DFT results

crystal & symmetry & case & theory & remark & result \\
\hline
ordered HfS1.5Se0.5 & - & two-dimensional (2D) nanosheet, uniaxially strained in-plane by +1.5%, normal to a shortest lattice vector & PBE & - & lowest optical phonon at the zone centre (negative if imaginary) 50.69 cm⁻¹ \\
Ga2Ni3Ti3B & Amm2 & - & SevenNet-l3i5 (machine-learned potential) & doubtful: it relaxed to a cell whose proportions differ from the given one's by over 8% & lowest optical phonon at the zone centre (negative if imaginary) 83.10 cm⁻¹ \\
RbPbCl3 & Pm-3m & at 2 GPa & PBE & - & lowest optical phonon at the zone centre (negative if imaginary) -33.63 cm⁻¹ \\
Al3P2As & Imm2 & uniaxial strain ∥ [001]: +2% & PBEsol & - & lowest optical phonon at the zone centre (negative if imaginary) 105.4 cm⁻¹; mean electronic relative permittivity 8.768 \\
ordered Ba0.5Ca0.5TiO3 & P4mm & constrained to the BaSrTi2O6 lattice & PBE & - & lowest optical phonon at the zone centre (negative if imaginary) -50.45 cm⁻¹; mean electronic relative permittivity 5.743; long-wavelength refractive index (mean over directions) 2.396; birefringence (extraordinary less ordinary index) -0.156 \\
NbTi2N2 & R3m & - & PET-OMAD-S (machine-learned potential) & - & lowest optical phonon at the zone centre (negative if imaginary) 118.6 cm⁻¹ \\
InGe & I-4m2 & - & PBEsol & - & lowest optical phonon at the zone centre (negative if imaginary) 22.97 cm⁻¹ \\
alpha-AlLiO2 & - & +2% (0001) biaxial strain & PBE+D3(BJ) & - & lowest optical phonon at the zone centre (negative if imaginary) 242.9 cm⁻¹ \\
ordered Ga0.5Al0.5Ru & Fm-3m & constrained to the GaNi2Al lattice & PBEsol & - & lowest optical phonon at the zone centre (negative if imaginary) 233.2 cm⁻¹ \\
GeBi2SeTe3 & Imm2 & - & PET-OMat-S (machine-learned potential) & - & lowest optical phonon at the zone centre (negative if imaginary) -99.53 cm⁻¹ \\
rock-salt TiN & - & applied [110]–[001] shear of +1.8% & MEAM (force field) & - & lowest optical phonon at the zone centre (negative if imaginary) 467.9 cm⁻¹ \\
SnPbTe2 & R-3m & - & LDA & - & lowest optical phonon at the zone centre (negative if imaginary) 33.18 cm⁻¹ \\
ordered Cd0.5Hg0.5S0.5Se0.5 & P3m1 & biaxially strained by -3% in the (0001) plane, cell otherwise fixed & PET-OMAD-S (machine-learned potential) & - & lowest optical phonon at the zone centre (negative if imaginary) 16.98 cm⁻¹ \\
MgIn & P4/mmm & - & PET-OMat-S (machine-learned potential) & doubtful: it relaxed to a cell whose proportions differ from the given one's by over 8% & lowest optical phonon at the zone centre (negative if imaginary) 141.1 cm⁻¹ \\
SnRh & P63/mmc & - & PET-OMat-S (machine-learned potential) & - & lowest optical phonon at the zone centre (negative if imaginary) 135.9 cm⁻¹ \\
SnLu2SrO6 & R32 & - & MACE-MPA-0 (machine-learned potential) & - & lowest optical phonon at the zone centre (negative if imaginary) -176.8 cm⁻¹ \\
Sc5Al2N7 & C2/m & - & PET-OMAD-S (machine-learned potential) & - & lowest optical phonon at the zone centre (negative if imaginary) 145.4 cm⁻¹ \\
SiGe & R-3m & +3% biaxial strain in the (10-10) plane & LAK & - & lowest optical phonon at the zone centre (negative if imaginary) 98.60 cm⁻¹ \\
ordered GaSb0.75P0.25 & P-43m & constrained to the In4Sb3P lattice & PET-OMAD-S (machine-learned potential) & - & lowest optical phonon at the zone centre (negative if imaginary) 69.03 cm⁻¹ \\
TiHf2Mg & Pmm2 & - & SevenNet-0 (machine-learned potential) & - & lowest optical phonon at the zone centre (negative if imaginary) 27.59 cm⁻¹ \\
TaRuC2 & P4/mmm & - & PET-OMat-S (machine-learned potential) & - & lowest optical phonon at the zone centre (negative if imaginary) -182.7 cm⁻¹ \\
BiYBa2O6 & Fm-3m & constrained to the Ba2YNbO6 lattice & PBEsol & - & lowest optical phonon at the zone centre (negative if imaginary) -134.3 cm⁻¹ \\
hexagonal GaS & - & +4.5% (0001) biaxial strain & LDA & - & lowest optical phonon at the zone centre (negative if imaginary) 20.94 cm⁻¹ \\
AlIn2P3 & P3m1 & - & r2SCAN & - & lowest optical phonon at the zone centre (negative if imaginary) 52.20 cm⁻¹ \\
ordered MgSn0.5Si0.5P2 & C2 & - & MACE-MPA-0 (machine-learned potential) & - & lowest optical phonon at the zone centre (negative if imaginary) 70.59 cm⁻¹ \\
InScO3 & R3c & biaxially strained by -4.5% in the (0001) plane, cell otherwise fixed & PET-OMAD-S (machine-learned potential) & - & lowest optical phonon at the zone centre (negative if imaginary) 144.7 cm⁻¹ \\
ordered Sn0.25Si0.25Ge0.5 & I-42d & -2% (001) biaxial strain & PBEsol & - & lowest optical phonon at the zone centre (negative if imaginary) 59.11 cm⁻¹ \\
Mg10ZnPb & P-62m & - & PET-OMat-S (machine-learned potential) & - & lowest optical phonon at the zone centre (negative if imaginary) 45.84 cm⁻¹ \\
Sr6N2PSb & P4/mmm & - & PET-OMat-S (machine-learned potential) & - & lowest optical phonon at the zone centre (negative if imaginary) 26.76 cm⁻¹ \\
ordered Ge0.625Si0.375 & P3m1 & uniaxial strain ∥ [11-20]: -2.4% & PBEsol & - & lowest optical phonon at the zone centre (negative if imaginary) 51.01 cm⁻¹ \\
β-cristobalite SiO2 & Fd-3m & uniaxial strain ∥ [111]: +2.4% & PBEsol & - & lowest optical phonon at the zone centre (negative if imaginary) -89.01 cm⁻¹ \\
NbSi6C7 & R3m & - & SevenNet-0 (machine-learned potential) & - & lowest optical phonon at the zone centre (negative if imaginary) 74.18 cm⁻¹ \\